Simulation summary

* Cs3Sb2Tl (Ibam, orthorhombic): r2SCAN+rVV10 formation enthalpy -0.51 eV/atom
* Mn2O7P2 (P2_1/c, monoclinic): r2SCAN+U net magnetization 0.00 μB per atom
* CrFrTe2 (R3m, rhombohedral): r2SCAN+rVV10 net magnetization 0.00 μB per atom
* As4Fe3Mn (Pm, monoclinic): DFT (r2SCAN) formation enthalpy -0.15 eV/atom